Calculated properties

crystal  symmetry  system  functional  result
As$_{2}$CaNi$_{2}$Zr  P6$_{3}$/mmc, #194  -  r²SCAN  crystal elongation from the Wulff construction 1; flatness of the equilibrium crystal shape 1.07; Wulff area ratio A$_{hkl}$/A$_{total}$ for the dominant form 39 %; average surface energy of the equilibrium crystal shape 1.233 J m⁻²; formation energy of a 5 nm nanoparticle -0.794 eV/atom; equilibrium morphology sphericity 0.96
1212-type Cu$_{2}$O$_{7}$Sr$_{2}$TlY  -  -  r²SCAN  crystal elongation from the Wulff construction 1.16; flatness of the equilibrium crystal shape 1; average surface energy of the equilibrium crystal shape 1.058 J m⁻²; formation energy of a 5 nm nanoparticle -1.993 eV/atom
tetragonal pentatungsten trisilicide  -  -  r²SCAN  crystal elongation from the Wulff construction 1; flatness of the equilibrium crystal shape 1.07; Wulff area ratio A$_{hkl}$/A$_{total}$ for the dominant form 33.2 %; average surface energy of the equilibrium crystal shape 2.40 J m⁻²; formation energy of a 5 nm nanoparticle 0.109 eV/atom; equilibrium morphology sphericity 0.96
BaBi$_{2}$Cd  I4/mmm, #139  -  r²SCAN  crystal elongation from the Wulff construction 1; flatness of the equilibrium crystal shape 1.004; Wulff area ratio A$_{hkl}$/A$_{total}$ for the dominant form 43 %; average surface energy of the equilibrium crystal shape 0.44 J m⁻²; formation energy of a 5 nm nanoparticle -0.542 eV/atom; equilibrium morphology sphericity 0.94
As$_{2}$NiO$_{6}$  P$\bar{3}$1m, #162  face: (1 0 2)  r²SCAN  crystal elongation from the Wulff construction 1; equilibrium morphology sphericity 0.92; formation energy of a 5 nm nanoparticle -1.223 eV/atom
scheelite-type potassium perruthenate  -  -  r²SCAN  crystal elongation from the Wulff construction 1; flatness of the equilibrium crystal shape 1.13; average surface energy of the equilibrium crystal shape 0.214 J m⁻²; formation energy of a 5 nm nanoparticle -1.197 eV/atom; equilibrium morphology sphericity 0.93
Ba2MgB6O12  R-3  -  r²SCAN  crystal elongation from the Wulff construction 1; flatness of the equilibrium crystal shape 1.828; Wulff area ratio A$_{hkl}$/A$_{total}$ for the dominant form 60 %; average surface energy of the equilibrium crystal shape 0.54 J m⁻²; formation energy of a 5 nm nanoparticle -2.811 eV/atom; equilibrium morphology sphericity 0.87
HgIn$_{4}$Te$_{3}$  P2/c, #13  -  r2SCAN+rVV10  crystal elongation from the Wulff construction 1.07; flatness of the equilibrium crystal shape 1.05; Wulff area ratio A$_{hkl}$/A$_{total}$ for the dominant form 43 %; average surface energy of the equilibrium crystal shape 0.38 J m⁻²; formation energy of a 5 nm nanoparticle -0.200 eV/atom; equilibrium morphology sphericity 0.89
GdCuBr  P-3m1  -  r2SCAN+rVV10  crystal elongation from the Wulff construction 1; flatness of the equilibrium crystal shape 6.82; Wulff area ratio A$_{hkl}$/A$_{total}$ for the dominant form 78 %; average surface energy of the equilibrium crystal shape 0.29 J m⁻²; formation energy of a 5 nm nanoparticle -0.957 eV/atom; equilibrium morphology sphericity 0.54
As$_{2}$MoO$_{9}$Rb$_{2}$  P$\bar{1}$, #2  -  r2SCAN+rVV10  crystal elongation from the Wulff construction 1.324; flatness of the equilibrium crystal shape 1.39; Wulff area ratio A$_{hkl}$/A$_{total}$ for the dominant form 21 %; average surface energy of the equilibrium crystal shape 0.46 J m⁻²; formation energy of a 5 nm nanoparticle -1.786 eV/atom; equilibrium morphology sphericity 0.89
Br$_{12}$NiSc$_{7}$  R$\bar{3}$, #148  -  r2SCAN+rVV10  crystal elongation from the Wulff construction 1.8; flatness of the equilibrium crystal shape 1; Wulff area ratio A$_{hkl}$/A$_{total}$ for the dominant form 65 %; average surface energy of the equilibrium crystal shape 0.33 J m⁻²; formation energy of a 5 nm nanoparticle -1.626 eV/atom; equilibrium morphology sphericity 0.87
Ba$_{7}$Nb$_{4}$O$_{21}$Ti$_{2}$  R$\bar{3}$m, #166  -  r²SCAN  crystal elongation from the Wulff construction 1; flatness of the equilibrium crystal shape 1.45; Wulff area ratio A$_{hkl}$/A$_{total}$ for the dominant form 29 %; average surface energy of the equilibrium crystal shape 0.89 J m⁻²; formation energy of a 5 nm nanoparticle -3.166 eV/atom; equilibrium morphology sphericity 0.92
Sc4Se3S  Cmmm  -  r2SCAN+rVV10  crystal elongation from the Wulff construction 1.01; flatness of the equilibrium crystal shape 1.01; Wulff area ratio A$_{hkl}$/A$_{total}$ for the dominant form 67 %; average surface energy of the equilibrium crystal shape 0.714 J m⁻²; formation energy of a 5 nm nanoparticle -1.795 eV/atom; equilibrium morphology sphericity 0.81
CuGeHf  I4/mmm, #139  -  r²SCAN  crystal elongation from the Wulff construction 1.06; flatness of the equilibrium crystal shape 1; average surface energy of the equilibrium crystal shape 1.59 J m⁻²; formation energy of a 5 nm nanoparticle -0.334 eV/atom; equilibrium morphology sphericity 0.88
HfRe$_{2}$Ta  Fm$\bar{3}$m, #225  -  r²SCAN  crystal elongation from the Wulff construction 1; flatness of the equilibrium crystal shape 1; average surface energy of the equilibrium crystal shape 3.235 J m⁻²; formation energy of a 5 nm nanoparticle -0.024 eV/atom; equilibrium morphology sphericity 0.97
Nb$_{5}$Te$_{4}$  I4/m, #87  -  r2SCAN+rVV10  crystal elongation from the Wulff construction 1.94; flatness of the equilibrium crystal shape 1; average surface energy of the equilibrium crystal shape 0.742 J m⁻²; formation energy of a 5 nm nanoparticle -0.326 eV/atom; equilibrium morphology sphericity 0.88
MgTeO4  P21/c  -  r²SCAN  crystal elongation from the Wulff construction 1.48; flatness of the equilibrium crystal shape 1.03; Wulff area ratio A$_{hkl}$/A$_{total}$ for the dominant form 38 %; average surface energy of the equilibrium crystal shape 1.289 J m⁻²; formation energy of a 5 nm nanoparticle -1.657 eV/atom; equilibrium morphology sphericity 0.92
N$_{10}$Sc$_{5}$Zr$_{4}$  C2/m, #12  -  r²SCAN  crystal elongation from the Wulff construction 1; flatness of the equilibrium crystal shape 1.03; Wulff area ratio A$_{hkl}$/A$_{total}$ for the dominant form 34 %; average surface energy of the equilibrium crystal shape 1.34 J m⁻²; formation energy of a 5 nm nanoparticle -1.845 eV/atom; equilibrium morphology sphericity 0.81
BiSbTe$_{3}$  R3m, #160  -  r2SCAN+D4  crystal elongation from the Wulff construction 1
osmium dioxide (OsO$_{2}$)  P4$_{2}$/mnm, #136  -  r²SCAN  crystal elongation from the Wulff construction 1; flatness of the equilibrium crystal shape 1.05; Wulff area ratio A$_{hkl}$/A$_{total}$ for the dominant form 33 %; average surface energy of the equilibrium crystal shape 1.70 J m⁻²; formation energy of a 5 nm nanoparticle -0.906 eV/atom; equilibrium morphology sphericity 0.95
AlCu$_{2}$Ti  Fm$\bar{3}$m, #225  -  r²SCAN  crystal elongation from the Wulff construction 1; flatness of the equilibrium crystal shape 1; Wulff area ratio A$_{hkl}$/A$_{total}$ for the dominant form 43 %; average surface energy of the equilibrium crystal shape 2.018 J m⁻²; formation energy of a 5 nm nanoparticle -0.130 eV/atom; equilibrium morphology sphericity 0.98
Gd$_{2}$Te$_{5}$  Cmcm, #63  -  r2SCAN+rVV10  crystal elongation from the Wulff construction 1.02; flatness of the equilibrium crystal shape 2.84; Wulff area ratio A$_{hkl}$/A$_{total}$ for the dominant form 55 %; average surface energy of the equilibrium crystal shape 0.35 J m⁻²; formation energy of a 5 nm nanoparticle -1.123 eV/atom; equilibrium morphology sphericity 0.77
AlMg$_{2}$Sc  Pmmm, #47  -  r²SCAN  crystal elongation from the Wulff construction 1.09; flatness of the equilibrium crystal shape 1.02; Wulff area ratio A$_{hkl}$/A$_{total}$ for the dominant form 41 %; average surface energy of the equilibrium crystal shape 1.20 J m⁻²; formation energy of a 5 nm nanoparticle -0.007 eV/atom; equilibrium morphology sphericity 0.96
InLaZn$_{3}$  Cmme, #67  -  r2SCAN+rVV10  crystal elongation from the Wulff construction 1.12; flatness of the equilibrium crystal shape 1.024; Wulff area ratio A$_{hkl}$/A$_{total}$ for the dominant form 28 %; average surface energy of the equilibrium crystal shape 1.23 J m⁻²; formation energy of a 5 nm nanoparticle -0.241 eV/atom; equilibrium morphology sphericity 0.94
LiMo$_{4}$Nd$_{2}$O$_{16}$Rb  C2/c, #15  -  r²SCAN  crystal elongation from the Wulff construction 1.43; flatness of the equilibrium crystal shape 1.3; Wulff area ratio A$_{hkl}$/A$_{total}$ for the dominant form 37 %; average surface energy of the equilibrium crystal shape 0.51 J m⁻²; formation energy of a 5 nm nanoparticle -2.550 eV/atom; equilibrium morphology sphericity 0.876
Nd$_2$FeCo$_{17}$Si$_8$  Fmmm, orthorhombic  -  r²SCAN  crystal elongation from the Wulff construction 1.018; flatness of the equilibrium crystal shape 1.01; average surface energy of the equilibrium crystal shape 2.14 J m⁻²; formation energy of a 5 nm nanoparticle -0.180 eV/atom; equilibrium morphology sphericity 0.97
Al2SnTe  I-42d  -  r2SCAN+rVV10  crystal elongation from the Wulff construction 1.09; flatness of the equilibrium crystal shape 1; Wulff area ratio A$_{hkl}$/A$_{total}$ for the dominant form 34 %; average surface energy of the equilibrium crystal shape 0.704 J m⁻²; formation energy of a 5 nm nanoparticle 0.025 eV/atom; equilibrium morphology sphericity 0.97
mercurous tungstate (Hg$_{2}$WO$_{4}$)  C2/c, #15  -  r2SCAN+rVV10  crystal elongation from the Wulff construction 1.37; flatness of the equilibrium crystal shape 1.244; Wulff area ratio A$_{hkl}$/A$_{total}$ for the dominant form 27 %; average surface energy of the equilibrium crystal shape 0.51 J m⁻²; formation energy of a 5 nm nanoparticle -1.448 eV/atom; equilibrium morphology sphericity 0.91
MgTiN2  R-3m  -  r²SCAN  crystal elongation from the Wulff construction 1.01; flatness of the equilibrium crystal shape 1; Wulff area ratio A$_{hkl}$/A$_{total}$ for the dominant form 100 %; average surface energy of the equilibrium crystal shape 1.205 J m⁻²; formation energy of a 5 nm nanoparticle -1.455 eV/atom; equilibrium morphology sphericity 0.81
HgMoTi$_{2}$  P4/mmm, #123  -  r²SCAN  crystal elongation from the Wulff construction 1; flatness of the equilibrium crystal shape 1.25; Wulff area ratio A$_{hkl}$/A$_{total}$ for the dominant form 24 %; average surface energy of the equilibrium crystal shape 1.92 J m⁻²; formation energy of a 5 nm nanoparticle 0.072 eV/atom; equilibrium morphology sphericity 0.95
As$_{3}$In$_{4}$Te  I$\bar{4}$2m, #121  -  r2SCAN+rVV10  crystal elongation from the Wulff construction 1.12; flatness of the equilibrium crystal shape 1; Wulff area ratio A$_{hkl}$/A$_{total}$ for the dominant form 37 %; average surface energy of the equilibrium crystal shape 0.43 J m⁻²; formation energy of a 5 nm nanoparticle -0.165 eV/atom; equilibrium morphology sphericity 0.94
Ag$_{4}$K$_{2}$S$_{3}$  C2/m, #12  -  r2SCAN+rVV10  crystal elongation from the Wulff construction 1.15; flatness of the equilibrium crystal shape 1.393; Wulff area ratio A$_{hkl}$/A$_{total}$ for the dominant form 37 %; average surface energy of the equilibrium crystal shape 0.46 J m⁻²; formation energy of a 5 nm nanoparticle -0.516 eV/atom; equilibrium morphology sphericity 0.89